r²SCAN+rVV10 predicts that the band of the bend of OH bonded to Si (the highest in wavenumber of 3 such; one mode per cell) at the reacting site before the step Mg-O-H* + HfCl4 → Mg-O-HfCl3* + HCl (earlier: MgCp2 binds at O-H and loses Cp as CpH, then H2O replaces the grafted group's Cp with OH, releasing CpH) on alpha-cristobalite SiO2 (101) surface carrying 4.9 × 10¹⁴ single silanols/cm² (simulation cell of 1.6 nm²) (remark: not checked against measurements; other bonds also changed, which the equation doesn't show) has an IR band intensity per simulation cell (electric field along the surface normal) of 30 km/mol.
transition-state theory on r²SCAN+rVV10 predicts that the reaction O-Co(C5H5)* + H2O → O-Co(OH)* + CpH (co-reactant's ligand exchange; following O-H* + CoCp2 → O-Co(C5H5)* + CpH; the grafted Co is bonded to one O and two OH of the surface) on OH-terminated α-Al2O3(0001) with a bridging-OH coverage of 15.3 per nm² (surface supercell of 1.37 nm²) (remark: this method missed its lab check on barriers; a higher saddle may lie on the way; the products lie above the transition state; the reference surface isn't in its lowest form; the reference surface relaxed to a lower form; the surface rearranged as it relaxed) has a log₁₀ of the first-order rate constant for reaction from the adsorbed state, in s⁻¹, at 300 °C of 2.8 and a log₁₀ of the first-order rate constant for reaction from the adsorbed state, in s⁻¹, at 400 °C of 4.2.
ωB97M-V/SMD//B3LYP-D4 gives the third intermediate in the aqueous cleavage of the Si-O bond of Si(OH)3-OHf(OH)3 (a cluster model of a silicate of Hf) by H3PO4 (3 further explicit waters, etchant at 1 mol/L, associative path; at this point: adduct) a Si(central)–O(leaving) Wiberg index of 0.46, a central Si atomic charge (IAO) of 1.89 e and a q_IAO(leaving O) of -0.82 e.
r²SCAN+rVV10 on r²SCAN geometries predicts that tin interstitial in amorphous SiBCN with 8% hydrogen (q = +4, midgap Fermi level, mean over the most stable site in each supercell) (remark: not checked against measurements; the glass is a bond-switching model; the guest binds to a flaw of the glass in some cells; the glass settled further in some cells) has a solution energy with bulk tin as the reference state of 4.97 eV and an E_sol vs. isolated Sn atom of 1.58 eV.
rev-vdW-DF2 predicts that an ordered monolayer of the thiol C2H6S (R-SH → RS* + H*, R = ethyl, H* on a surface anion) on uncoated AlN(10-10) substrate (areal density 2.59 nm⁻², 2-molecule supercell) (remark: this kind of calculation missed its lab check) has a monolayer thickness (top atom of the uncoated surface to top atom of the molecules, excluding H) of 3.8 Å.
HSE06-D3//r²SCAN+rVV10 predicts that NH2 on unpassivated amorphous HfO2 (molecular adsorption, coverage 0.84 nm⁻²) (remark: not checked against measurements; one small patch, and a learned potential made the glass) has an energy of adsorption, negative when adsorption is favorable of -1.67 eV.
DFT-r2SCAN predicts that an O atom (bonded to 4 Ga; 3.28 Å from the defect) at interstitial H (charge -1; as H on metal; nearest metals Ga at 1.9 Å, In at 1.9 Å, Ga at 3.0 Å, Ga at 3.2 Å and Ga at 3.5 Å) in amorphous In-Ga-O with In:Ga = 1:5 (remark: such values missed their lab check; a learned potential made the glass; usually not the lowest form at this charge; the sign means little, as η is near 1) has a ¹⁷O QCC (C_Q) of 3.26 MHz and an asymmetry parameter η of the electric field gradient tensor of 0.97.
HSE06 ΔSCF on r²SCAN geometries predicts that a Zn atom (neighbours O at 1.95, 1.96, 1.98 and 1.99 Å; nearest metal Zn at 2.81 Å; 2.31 Å from the defect) at interstitial H (charge +1; as a hydroxyl; nearest metals Zn at 2.3 Å, Zn at 2.4 Å, Zn at 2.6 Å, Zn at 2.6 Å and Zn at 2.6 Å) in amorphous In-Zn-O with In:Zn = 1:2 (remark: not checked against measurements; a learned potential made the glass; without the cell's charged background, about 0.2 eV higher per unit of positive charge) has a core-electron binding energy shift ΔCEBE of Zn 2p from the Zn mean in the defect-free film of 0.57 eV.
optB88-vdW//rev-vdW-DF2 gives the reaction Rh(hfac)(CO)2* → Rh(hfac)(CO)* + CO* on Rh(100) (hfac: hexafluoroacetylacetonate) (remark: this method puts whole depositions too far uphill) a ΔE of reaction with adsorbates at infinite separation of -0.08 eV.
binary-encounter-Bethe (BEB) theory on Hartree-Fock orbitals with an ωB97M-V threshold predicts that gaseous GeCl3(hfac) (name: trichloro(hexafluoroacetylacetonato)germane) (remark: this method missed its lab check) has a total electron ionization (EI) cross-section maximum of 24.9 Å².
DFT-HSE06 predicts that a defect pair of boron incorporated on the silicon sublattice and boron incorporated on the carbon sublattice (B_Si–B_C) in 3C-SiC (3C polytype, charge -1, spin 1/2, about C3v symmetry, nucleus: B with 3 C at 1.70 Å, part of the defect, 2.06 Å from the atom with the most spin) (remark: in a test radical the isotropic part was over 25% off the all-electron value) has a smallest-magnitude principal value of the ¹¹B hyperfine tensor of -6.27 MHz, a principal ¹¹B hyperfine coupling constant with the second-largest absolute value of -6.27 MHz, a boron-11 HFC principal value (largest in magnitude) of 46.6 MHz and a part of the ¹¹B hyperfine constant a_iso due to core-electron spin polarization of -20.8 MHz.
DFT-HSE06 gives nitrogen incorporated on the oxygen sublattice (N_O) in ordered Hf0.5Zr0.5O2 (Pc, No. 7) (2Hf+1Zr-coordinated O site (mean 2.11 Å), net spin polarization 1 μB in the +2 charge state and 0 μB in the +1 charge state, +2 state taken in its metastable configuration) (remark: such values missed their lab check) an emission FWHM at 0 K for electron capture in charge state +2 of 0.56 eV.